| Crystal | Space group | Method | Calculated occupied-unoccupied gap [eV] |
|---|---|---|---|
| Ga6AlAsSb6 | #44 | rev-vdW-DF2 | 0.046 |